First-principles data

DFT-HSE06 predicts that tetragonal Pb6CdTe7 (I4/mmm) has a ΔEf of -0.5 eV atom⁻¹.
PBEsol+D3(BJ) predicts that cubic Ba2CdH6 (Fm-3m) has a C44 of 30.27 GPa, a Voigt-Reuss-Hill Poisson ratio ν_VRH of 0.224, a polycrystalline longitudinal sound velocity of 3.938 km s⁻¹, a vt (polycrystal) of 2.347 km s⁻¹ and a θD from the mean sound velocity of 322.4 K.